Relaxed structures from a DFT study of a Ge dangling bond (backed by three Ge) near the interface of Al2O3 on Ge(001)

They can include metastable forms and reference structures, such as a clean host or a free molecule. Learned potentials proposed many of the starting structures, and made any amorphous part.

A reaction's end (Al52Ge96H4O90), relaxed in HSE06:
242
Lattice="11.3521 0 0 0 11.3521 0 0.9681 0.4424 29.8057" pbc="T T T"
O 8.541 8.758 0.072
Ge 2.071 1.964 0.514
Ge 4.399 4.238 0.475
Ge 5.026 10.565 0.453
Ge 7.489 1.423 0.69
Ge 10.608 4.88 0.741
Ge 1.083 6.55 0.806
Ge 7.479 7.464 0.815
Ge 9.891 9.722 0.857
Ge 3.356 0.322 1.897
Ge 5.982 2.941 1.911
Ge 0.318 3.038 1.923
Ge 3.087 5.746 1.951
Ge 5.855 8.799 1.995
Ge 8.855 5.863 2.094
Ge 0.25 8.483 2.065
Ge 8.79 0.068 2.192
Ge 1.768 10.124 3.221
Ge 4.483 7.252 3.335
Ge 10.304 1.555 3.388
Ge 7.35 4.412 3.365
Ge 4.649 1.599 3.5
Ge 1.775 4.312 3.464
Ge 7.357 10.003 3.55
Ge 10.2 7.236 3.617
Ge 0.378 0.133 4.781
Ge 8.816 2.975 4.775
Ge 5.946 5.851 4.783
Ge 3.097 8.682 4.762
Ge 5.997 0.133 4.91
Ge 3.174 2.948 4.906
Ge 0.328 5.748 4.867
Ge 8.786 8.644 4.98
Ge 1.714 7.24 6.238
Ge 4.536 10.048 6.243
Ge 1.75 1.516 6.29
Ge 7.436 1.564 6.273
Ge 4.572 4.425 6.26
Ge 10.232 4.354 6.253
Ge 7.357 7.194 6.309
Ge 10.269 10.103 6.256
Ge 8.854 0.148 7.695
Ge 0.295 2.945 7.677
Ge 5.989 2.985 7.666
Ge 3.142 5.829 7.671
Ge 8.816 5.766 7.674
Ge 0.289 8.638 7.668
Ge 5.948 8.647 7.686
Ge 3.159 11.448 7.695
Ge 4.587 1.535 9.098
Ge 10.253 1.551 9.131
Ge 1.723 4.382 9.093
Ge 7.413 4.364 9.102
Ge 4.548 7.231 9.105
Ge 10.222 7.201 9.098
Ge 1.718 10.041 9.078
Ge 7.4 10.061 9.095
Ge 3.127 2.923 10.509
Ge 8.796 2.936 10.533
Ge 5.999 5.812 10.475
Ge 11.653 5.793 10.534
Ge 3.109 8.633 10.498
Ge 8.792 8.609 10.519
Ge 0.341 11.472 10.498
Ge 6.023 11.501 10.546
Ge 4.6 4.358 11.842
Ge 10.22 4.342 11.931
Ge 4.52 10.069 11.873
Ge 10.242 10.071 11.859
Ge 1.729 1.496 11.993
Ge 7.44 1.544 12.04
Ge 7.361 7.194 11.972
Ge 1.706 7.251 11.959
Ge 3.183 5.751 13.228
Ge 5.896 8.676 13.303
Ge 11.622 8.73 13.34
Ge 11.561 2.857 13.378
Ge 5.953 3.008 13.377
Ge 8.798 5.729 13.361
Ge 3.204 11.447 13.417
Ge 8.915 11.412 13.389
Ge 1.761 4.304 14.585
Ge 4.514 7.166 14.711
Ge 10.172 7.29 14.68
Ge 7.266 10.152 14.682
Ge 4.756 1.416 14.836
Ge 7.509 4.216 14.878
Ge 1.701 10.091 14.872
Ge 10.275 1.44 15.005
Ge 11.76 5.878 15.829
Ge 3.021 2.73 15.999
Ge 6.301 6.028 15.966
Ge 8.526 8.577 16.006
Ge 2.81 8.3 16.125
Ge 8.27 2.215 16.196
Ge 6.426 0.403 16.388
Ge 0.642 0.334 16.531
O 7.46 7.223 16.687
O 1.515 7.037 16.813
H 11.072 5.189 17.023
O 1.74 1.843 17.051
O 3.565 9.116 17.442
O 9.099 9.465 17.371
O 3.382 3.613 17.531
O 6.091 3.213 17.595
O 5.664 5.916 17.668
O 8.737 2.498 17.947
O 11.691 10.956 18.061
Al 4.938 4.336 18.187
O 6.457 9.156 18.192
Al 1.799 3.162 18.536
Al 6.587 7.357 18.52
Al 0.998 6.735 18.586
Al 4.761 9.162 18.654
H 5.024 1.343 18.786
O 1.733 5.101 18.82
Al 7.094 2.57 18.885
O 11.412 3.063 18.968
Al 8.382 9.327 18.978
O 1.277 8.3 19.188
O 10.758 6.179 19.331
O 5.795 1.309 19.352
O 8.128 7.55 19.377
Al 11.703 9.748 19.368
Al 9.865 2.213 19.512
O 5.039 7.689 19.571
O 4.455 4.7 19.805
O 10.073 9.123 19.828
O 4.452 10.431 19.865
O 7.718 10.594 20.047
O 8.155 1.754 20.132
O 6.932 3.848 20.105
Al 11.168 4.553 20.053
O 2.531 2.976 20.17
Al 2.751 4.88 20.327
Al 9.783 7.399 20.331
Al 6.065 11.164 20.255
O 10.299 0.69 20.558
O 9.723 3.709 20.629
O 1.375 10.679 20.671
O 2.972 6.522 21.084
Al 3.104 10.477 21.073
Al 5.667 4.439 21.188
Al 8.584 0.336 21.298
O 1.077 4.9 21.268
Al 4.518 7.494 21.261
Al 8.168 3.21 21.365
Al 11.652 0.427 21.639
O 5.642 6.147 21.686
O 11.165 7.313 21.717
O 8.766 6.977 21.82
Al 2.716 2.402 21.863
Al 1.395 6.543 21.92
O 3.452 0.658 21.988
O 3.534 8.994 21.979
O 6.226 11.492 21.978
O 4.53 3.346 22.056
O 6.264 8.518 22.118
O 0.98 1.89 22.298
Al 7.067 6.964 22.308
O 8.613 1.768 22.436
O 7.251 4.289 22.447
O 8.509 10.382 22.66
Al 4.89 0.595 23.062
Al 10.027 7.095 23.059
Al 6.775 9.876 23.115
O 11.287 10.892 23.141
O 2.561 3.247 23.491
O 1.717 6.65 23.577
Al 4.281 3.479 23.814
Al 3.859 9.072 23.751
O 5.107 10.38 23.864
Al 0.878 2.69 24.032
O 7.377 6.469 23.988
Al 9.764 10.273 23.962
Al 8.812 1.875 24.144
Al 7.104 4.603 24.163
O 10.368 5.79 24.242
O 10.002 8.469 24.158
O 4.822 1.841 24.288
O 10.272 2.886 24.36
O 4.426 7.601 24.377
O 5.28 4.786 24.546
O 7.356 2.762 24.615
O 2.587 10.02 24.624
Al 1.047 10.917 24.556
Al 12.11 5.919 24.728
O 7.141 9.151 24.837
O 9.021 11.633 24.931
O 1.308 1.239 25.039
O 0.839 4.227 25.171
Al 9.929 4.37 25.371
Al 4.894 6.358 25.444
Al 7.629 7.502 25.386
O 11.2 10.078 25.562
O 8.158 4.707 25.701
Al 10.709 8.265 25.926
Al 5.172 1.488 26.037
O 12.019 6.996 26.127
O 6.575 0.4 26.152
Al 6.42 10.005 26.274
O 3.717 0.592 26.432
Al 7.303 3.231 26.359
O 9.039 7.665 26.405
Al 3.25 10.154 26.354
O 6.328 6.911 26.478
O 2.754 3.105 26.644
Al 2.119 1.448 26.741
O 3.765 5.889 26.724
Al 8.402 11.714 26.682
O 5.641 2.989 26.82
Al 0.903 3.831 26.949
O 8.475 2.15 27.006
O 10.442 4.027 27.03
O 2.766 8.513 26.954
O 4.88 9.622 26.953
O 1.694 10.975 27.205
Al 2.143 6.842 27.262
O 7.924 9.997 27.304
Al 11.265 10.582 27.416
O 11.943 2.166 27.492
O 9.994 11.754 27.524
Al 3.452 4.354 27.603
O 10.71 8.921 27.638
Al 10.139 2.269 27.773
O 1.764 5.093 27.845
Al 8.979 8.696 27.934
Al 6.388 6.844 28.284
Al 3.872 8.624 28.43
O 6.253 5.213 28.89
O 7.993 7.495 28.894
H 5.557 10.505 28.91
O 2.611 1.366 28.989
O 2.534 7.335 28.966
Al 2.13 11.051 28.976
O 5.234 7.8 29.07
H 10.997 5.04 29.173
O 11.767 10.803 29.284
O 3.956 3.781 29.362
O 3.285 9.931 29.442
O 9.649 2.566 29.457
O 7.314 0.744 29.715
